DFT results

According to HSE06, Pb on Zn's site in wurtzite ZnO (space group P63mc) (charge +1, spin 1/2, about C3v symmetry, nucleus: Zn with 4 O at 1.97 to 1.98 Å, 5.24 Å from the atom with the most spin) (remark: the isotropic part lacks core polarization) has a ⁶⁷Zn isotropic hyperfine interaction A$_{iso}$ of -0.82 MHz and a ⁶⁷Zn dipolar hyperfine coupling T (A∥ = a$_{iso}$ + 2T) of 0.07 MHz.